Calculated properties

According to r2SCAN meta-GGA, V4Rh4Ir5 [I4/m] has a volume-normalised absorption cross-section of a small spherical particle in water over 400–700 nm of 6.8 μm²/μm³ and a volume-normalised absorption cross-section of a small spherical particle in water over 700–1350 nm of 2.4 μm²/μm³.
At the r²SCAN + spin-orbit coupling level, BeP2 [C2/c] shows a valence-band spin splitting of 0.00 meV, a valence-band spin-splitting strength αv of 0.00 eV Å, a conduction-band spin splitting Δc of 0.00 meV and a conduction-band spin-splitting coefficient α of 0.00 eV Å.
At the r2SCAN meta-GGA level, Sc4RhAgAu2 [R-3m] shows an atomic volume of 19 Å^3/atom.
According to r²SCAN+rVV10, Tb6RhBr10 [P-1] has a ratio of bulk modulus to shear modulus of 1.69, a longitudinal sound velocity of 2.62 km s⁻¹, a vt of 1.51 km s⁻¹, an average acoustic velocity of 1.67 km s⁻¹, a characteristic Debye temperature Θ of 159 K and a minimum lattice thermal conductivity of 0.32 W/m-K.
According to r²SCAN+rVV10, PtRh3Te8 [C2/m] has a mean net atomic charge of Pt from Bader analysis of -0.47 e, a mean net atomic charge of Rh from Bader analysis of -0.21 e and a mean net atomic charge of Te from Bader analysis of 0.14 e.
According to r2SCAN meta-GGA, Ni2PtGe [P4/mmm] has an electronic density of states N(EF) with SO coupling of 0.38 per eV per atom.
At the r2SCAN meta-GGA level, NiPd14Cu [Amm2] shows an ωp of 4.79 eV, a root-mean-square Fermi velocity of 3.57 ×10⁵ m/s, a ρ0λ product of 9.82 ×10⁻¹⁶ Ω m², a lowest plasma frequency ωp of 4.08 eV, a largest intraband plasma frequency of 5.28 eV and a product of bulk resistivity and mean free path (ρ0λ) along the optimal axis of 8.20 ×10⁻¹⁶ Ω m².
According to r2SCAN meta-GGA, CsRb2Ca2F7 [I4/mmm] has a magnitude of CQ(Rb) of 11.3 MHz, a maximum rubidium nuclear quadrupole resonance (NQR) frequency of 5.63 MHz, an electric field gradient Vzz at Ca of -0.097 ×10²¹ V/m², a Ca quadrupolar asymmetry parameter ηQ of 0.00, a magnitude of CQ(Ca) of 0.096 MHz and a maximum calcium nuclear quadrupole resonance (NQR) frequency of 0.021 MHz.